Simulation summary

| Compound | Symmetry | Functional | Remark | Result | observed |
|---|---|---|---|---|---|
| ScZr | C2/m | r2SCAN | - | cell volume per atom 23.9 Å³/atom | - |
| LuSeS | P4/nmm | r2SCAN | - | minimum ħω_p over polarizations 0.84 eV; solar absorptance α_s (flat surface) 41 %; negative of the ratio of the real to the imaginary part of the permittivity at 633 nm 1.32; R(633 nm) 67 %; light transmittance τ_v of a layer of thickness 10 nm under daylight illumination 87 % | - |
| Y₇Ir₂Se₂ | Imm2 | r2SCAN+rVV10 | - | density ρ 7.09 g/cm^3; E_compound − E_competing phases 7 meV/atom; cohesive energy E_c 5.79 eV atom⁻¹; DOS at the Fermi level 0.53 per eV per atom | - |
| PrHg₂ | P6/mmm | r2SCAN | 4f moments left out | magnetic moment per atom 0.08 μB per atom | - |
| Li₅Sr | P6/mmm | PBEsol | - | E_f 0.01 eV atom⁻¹ | - |
| Ba₂Al₂GeSi | Pmm2 | isotropic Eliashberg theory in PBEsol | - | superconducting transition temperature from isotropic Eliashberg theory 6.8 K | - |
| Pb₂NbS₂ | R3m | r2SCAN+rVV10 | - | cell volume per atom 23.4 Å³/atom | - |
| Nb₂GeB₂ | R3̄m | r2SCAN | - | cell volume per atom 12.5 Å³/atom | - |
| KSn2I5 | I4/mcm | r2SCAN+rVV10, averaged at 300 K | - | ⟨m_h*⟩ 1.66 m₀ | - |
| calcium oxide (CaO) | - | r2SCAN | - | density ρ 3.38 g/cm^3; cohesive energy E_c 5.68 eV atom⁻¹ | density = 3.3 g/cm³ (298 K), cohesive energy = 254 kcal/mol (six-coordinate structure) |
| Ni4P5S3 | R3 | r2SCAN | - | E_f -0.41 eV atom⁻¹ | - |
| Li₄H | R3̄m | r2SCAN | - | ρ(300 K) 13.2 micro-ohm cm | - |
| NbPtAl₂ | Fm3̄m | PBE | - | theoretical band gap 0.00 eV | - |
| Ti₄AlSiC₂ | P6̄m2 | r2SCAN | - | cell volume per atom 13.3 Å³/atom | - |
| Rb₂Zn₃SiP₄ | C222 | r2SCAN+rVV10 | - | E_f -0.47 eV atom⁻¹ | - |
| RbCdIn6 | P4/mmm | r2SCAN+rVV10 | - | cell volume per atom 29.1 Å³/atom | - |